Within ωB97M-V//r2SCAN+rVV10, tricarbonyl(cycloheptatriene)molybdenum adsorbed on a full inhibitor layer of acetic acid (bound by AcOH + OH* → C2H3O2* + H2O; 3.4 per nm²), less one molecule per cell, on amorphous SiO2 with 4.1 OH/nm² (slab cell with a surface area of 1.45 nm²) (remark: not checked against measurements; one patch of a glass that a learned potential made; the slab has a lower form) is found to have an E_ads of the molecule (negative = bound) of -0.83 eV.

Tetrakis(dimethylamido)hafnium adsorbed on beta-Si3N4 (0001) with 6.0 OH and 6.0 NH groups per nm² (slab cell with a surface area of 1.50 nm²) was studied in r2SCAN+rVV10 (remark: not checked against measurements; the slab has a lower form), where its E_ads of the molecule (negative = bound) equals -1.04 eV.